Simulation summary

With CCSD(T)//PBE0-D3(BJ), we obtain for the gas-phase reaction Si(NEtMe)(OMe)3 → Si(NHMe)(OMe)3 + C2H4 (remark: not checked against measurements) a reaction enthalpy ΔHr at T = 298 K of 75.4 kJ/mol.
Calculations on the gas-phase reaction B(CH3)3 + HCOOH → B(CH3)2(OCHO) + CH4 with PBE0-D3(BJ)//ωB97X-D3(BJ) yield an enthalpy change of the reaction at 298 K of -104.0 kJ/mol.
With CCSD(T)//PBE0-D3(BJ), we obtain for the gas-phase reaction HfCl3(OEt) → HfCl3(OH) + C2H4 (remark: not checked against measurements) a reaction enthalpy ΔHr at T = 298 K of 68.4 kJ/mol.
Calculations on the gas-phase reaction Nb((CH3)3CN)(N(CH3)2)3 → Nb(N(CH3)2)3 + (CH3)3CN with r2SCAN-D4//PBE0-D3(BJ) (remark: not checked against measurements; a species has a lower, rearranged form) yield a reaction enthalpy ΔrH at T = 298 K of 526.6 kJ/mol.